Calculated properties

At the DD-PBE0 on HSE06 geometries level, an indium–silicon defect pair (In_Si–Si_i) in diamond cubic Si (charge 0, spin 1/2, about Cs symmetry, nucleus: Si with 4 Si at 2.35 to 2.40 Å, 2.73 Å from the atom with the most spin) (remark: probably depends on the cell's size) shows a net spin on the atom (in its Voronoi cell) of 0.030 electrons.